Calculated properties

Calculations on NbTaScLuO8 in No. 3 with B3LYP (remark: doubtful: it includes the strain energy of another functional's geometry) yield an enthalpy of mixing ΔH_mix from the P2 end members LuScTa2O8 and LuScNb2O8 of -0.711 meV/atom.